DFT results

scalar-relativistic r2SCAN gives a pair of neutral P and La atoms in vacuum (lowest electronic state found, classical scattering, repulsive part of the potential, La projectile on a stationary P target, lab-frame energy) (remark: not checked against measurements) a nuclear stopping cross section per target atom at a projectile energy of 548 eV of 749 eV Å², a nuclear stopping cross section per target atom at a projectile energy of 1645 eV of 1320 eV Å², a nuclear stopping cross section per target atom at a projectile energy of 5485 eV of 2150 eV Å² and a nuclear stopping cross section per target atom at a projectile energy of 16454 eV of 3100 eV Å².